Simulation summary

| Formula | Symmetry | Case | Functional | IP [eV] |
|---|---|---|---|---|
| Ba2CaB6O12 | No. 167 | (0001)-oriented surface, outermost layer Ba, subsurface B3O6, from the bulk band edges | HSE06 | 6.58 |
| vacancy-ordered layered perovskite Cs3Bi2Br9 | - | (10-10)-oriented surface, outermost layer CsBr, subsurface 2 Br, from the bulk band edges | HSE06 | 6.23 |
| AgInP2O7 | No. 14 | (11-1)-oriented surface, outermost layer 2 O (out of 5 O), subsurface O (out of PO2), P, Ag, Ag, O, PO (out of PO2), 3 O (out of 5 O) and O, from the bulk band edges | r2SCAN | 8.21 |
| BaAgTeF | No. 129 | (101)-oriented surface, outermost layer Ba, subsurface AgF, from the bulk band edges | r2SCAN+rVV10 | 3.10 |